Calculated properties

compound	symmetry	method	result
C22H18CuLu2N2O18	P-1	r2SCAN+rVV10	electron density of states mass 8.7 m_e; effective density of conduction states at 300 K 6.4e+20 per cm³; distance to the next conduction band of its spin 0.52 eV; distance to the conduction bottom of the other spin 0.55 eV; hole mass 29 m_e; hole mass within layers 35 m_e
CdAgRb2Br5	Cmc21	r2SCAN+rVV10	electron density of states mass 0.38 m_e; effective density of conduction states at 300 K 5.9e+18 per cm³; distance to the next conduction band 0.55 eV; hole mass 2.3 m_e; hole density of states mass 3.5 m_e; effective density of valence states at 300 K 1.6e+20 per cm³
In2ReH5	I4mm	r2SCAN+rVV10	electron density of states mass 0.43 m_e; effective density of conduction states at 300 K 7e+18 per cm³; distance to the next conduction band 1.11 eV; hole mass 0.64 m_e; hole density of states mass 2.3 m_e; effective density of valence states at 300 K 8.6e+19 per cm³
Rb4H2BrCl	P2/m	r2SCAN+rVV10	electron density of states mass 0.49 m_e; effective density of conduction states at 300 K 8.7e+18 per cm³; distance to the next conduction band 0.36 eV; hole mass 14 m_e; hole density of states mass 12 m_e; effective density of valence states at 300 K 9.8e+20 per cm³
Np2CuAgO8	P-1	r²SCAN	electron density of states mass 6.6 m_e; effective density of conduction states at 300 K 4.3e+20 per cm³; distance to the next conduction band of its spin 0.33 eV; hole mass 9.6 m_e; hole density of states mass 13 m_e; effective density of valence states at 300 K 1.1e+21 per cm³
NiTcBr6	P-31m	r2SCAN+U+rVV10	electron density of states mass 6.6 m_e; effective density of conduction states at 300 K 4.3e+20 per cm³; distance to the next conduction band of its spin 0.05 eV; hole mass 3.3 m_e; hole density of states mass 4.5 m_e; effective density of valence states at 300 K 2.4e+20 per cm³
MgCaBaTe3	Cmcm	r2SCAN+rVV10	electron density of states mass 0.46 m_e; effective density of conduction states at 300 K 7.9e+18 per cm³; distance to the next conduction band 0.43 eV; hole mass 0.68 m_e; hole density of states mass 0.98 m_e; effective density of valence states at 300 K 2.4e+19 per cm³
Hf2BaO5	C2/m	r²SCAN	electron density of states mass 1.3 m_e; effective density of conduction states at 300 K 3.5e+19 per cm³; distance to the next conduction band 0.22 eV; hole mass 4.9 m_e; hole density of states mass 5.7 m_e; effective density of valence states at 300 K 3.4e+20 per cm³